Computed values

Formula & Space group & Method & V/N [Å^3/atom] \\
\hline
BaSr2Ga3Sn3H3 & R3 & MACE-MPA-0 (machine-learned potential) & 22.8 \\